Computed values

NH adsorbed on β-Si3N4(0001) with 6.0 NH2 and 6.0 NH per nm², coverage 0.67 per nm², reacted: N2H3 (with NH2 from the surface, on Si) | HSE06-D3//r2SCAN+rVV10 (remark: not checked against measurements; other products may be lower) | reactive adsorption energy from the gas (negative if exothermic): -2.61 eV
AlHMe2 adsorbed on Si(100)-(2×1), with one Cl on each dimer atom, coverage 0.85 per nm², reacted: split into AlCH4Cl (with Cl from the surface, on Cl) and CH3 (on Si), 1 Al-C bond opened | rev-vdW-DF2//r2SCAN+rVV10 (remark: not checked against measurements; counts from the monomer, though the vapour can be largely dimers; other products may be lower) | reactive adsorption energy from the gas (negative if exothermic): -1.32 eV